Calculated properties

CdZn3Se4 (P-43m); GGA-PBEsol; volume 23.7 Å³/atom
Al2GeSiO7 (Cm), -2.25% biaxial strain in the (001) plane; rigid-ion Morse (force field); volume 10.0 Å³/atom
LaYAl2O6 (I-42m), at 16 GPa; SevenNet-0 (machine-learned potential); volume 10.0 Å³/atom
ZrTi2Si2Ge (Cmmm), at 5 GPa; GGA-PBEsol; volume 15.2 Å³/atom
NiAs-type MgSe (P63/mmc); GGA-PBEsol; volume 20.3 Å³/atom
LiLu4AlSe8 (F-43m), -2.4% biaxial strain in the (110) plane; PET-MAD-S 1.6 (machine-learned potential); volume 25.0 Å³/atom
InAg3O2 (Cmce); GGA-PBEsol; volume 18.5 Å³/atom
CoNiCu (I4mm); SevenNet-0 (machine-learned potential); volume 11.3 Å³/atom